Simulation summary

r²SCAN predicts that cubic Rh2TiGa in Fm-3m has a magnetic moment per atom of 0.00 μB/atom. r²SCAN gives rhombohedral Ta2Zn3Al in R-3m a bulk modulus B_0 of 169 GPa. HSE gives PbTh2O4F2 in Pmmn a computed energy gap of 5.00 eV. GGA-PBEsol predicts that orthorhombic LaMnPt in Pnma has a heat of formation of -0.44 eV atom⁻¹.